[HSE06 hybrid DFT] HfZrO4 in Pc, La on Zr's site, polar orthorhombic phase, Hf and Zr in alternate (001) planes, charge 0, spin 1/2, about C1 symmetry, nucleus: O with 1 Hf at 2.08 Å, 1 O at 2.08 Å, 1 Zr at 2.12 Å and 1 La at 2.32 Å, with the most spin (remark: a lower, rearranged state exists): net p spin on the atom (in its PAW sphere) = 0.459 electrons
[HSE06 hybrid DFT] m-HfO2, substitutional S on the O site (S_O), charge +1, spin 1/2, on the O site with 3 Hf at a mean 2.08 Å, about C1 symmetry, nucleus: O with 3 Hf at 2.06 to 2.15 Å, 3.0 Å from the atom with the most spin (remark: this charge is never the stable one): net p spin on the atom (in its PAW sphere) = 0.020 electrons
[HSE06 hybrid DFT] α-quartz SiO2 in P3221, Au on Si's site, charge +1, spin 1, about C1 symmetry, nucleus: O with 1 Si at 1.65 Å and 1 Au at 1.87 Å, 1.87 Å from the atom with the most spin, the higher in isotropic coupling's size of 2 such: net p spin on the atom (in its PAW sphere) = 0.310 electrons
[HSE06 hybrid DFT] GaN, B–B complex (B_Ga–B_Ga), charge +1, spin 1/2, about C1 symmetry, nucleus: N with 1 B at 1.60 Å and 2 Ga at 2.00 to 2.01 Å, with the most spin: net p spin on the atom (in its PAW sphere) = 0.539 electrons
[HSE06 hybrid DFT] alpha-Al2O3 in R-3c, #167, substitutional P on the Al site (P_Al), charge -3, spin 1/2, about C1 symmetry, nucleus: O with 4 Al at 1.79 to 2.02 Å, 2.78 Å from the atom with the most spin (remark: this charge is never the stable one): net p spin on the atom (in its PAW sphere) = 0.020 electrons
[HSE06 hybrid DFT] c-BN, vacancy–vacancy complex (V_B–V_N), charge +2, spin 1, about C3v symmetry, nucleus: N with 4 B at 1.56 to 1.58 Å, 2.47 Å from the atom with the most spin, mean of 6 alike: net p spin on the atom (in its PAW sphere) = 0.027 electrons
[HSE06 hybrid DFT] InGaZnO4 in P2/m, Mn on Ga's site, Ga and Zn ordered in rows, charge 0, spin 2, about Cs symmetry, nucleus: O with 1 Ga at 1.87 Å, 1 Mn at 1.97 Å and 1 Zn at 1.98 Å, 1.97 Å from the atom with the most spin, mean of 2 alike: net p spin on the atom (in its PAW sphere) = 0.029 electrons
[HSE06 hybrid DFT] tetragonal HfSiO4 in I41/amd, #141, missing Si atom (V_Si), charge -2, spin 1, about C2 symmetry, nucleus: O with 2 Hf at 2.05 to 2.13 Å and 1 O at 2.22 Å, with the most spin, mean of 2 alike (remark: this charge is never the stable one): net p spin on the atom (in its PAW sphere) = 0.706 electrons
[HSE06 hybrid DFT] ZnO, vacancy–vacancy complex (V_O–V_Zn), charge +1, spin 1/2, about C1 symmetry, nucleus: O with 4 Zn at 1.95 to 1.98 Å, 3.02 Å from the atom with the most spin: net p spin on the atom (in its PAW sphere) = 0.031 electrons
[HSE06 hybrid DFT] monoclinic Ga2O3, interstitial O (O_i), charge -1, spin 1/2, about Ci symmetry, nucleus: O with 3 Ga at 1.81 to 1.95 Å, 4.59 Å from the atom with the most spin, mean of 2 alike (remark: this charge is never the stable one): net p spin on the atom (in its PAW sphere) = 0.007 electrons
[HSE06 hybrid DFT] β-Si3N4, C–vacancy complex (C_N–V_N), charge +1, spin 1/2, on the N site with 3 Si at a mean 1.74 Å and the N site with 3 Si at a mean 1.74 Å, about C1 symmetry, nucleus: N with 3 Si at 1.73 to 1.74 Å, 2.89 Å from the atom with the most spin (remark: this charge is never the stable one): net p spin on the atom (in its PAW sphere) = 0.013 electrons
[HSE06 hybrid DFT] rutile TiO2 in P42/mnm, #136, vacancy–vacancy complex (V_O–V_Ti), charge -1, spin 1/2, about C1 symmetry, nucleus: O with 3 Ti at 1.89 to 2.07 Å, 2.84 Å from the atom with the most spin (remark: this charge is never the stable one): net p spin on the atom (in its PAW sphere) = 0.018 electrons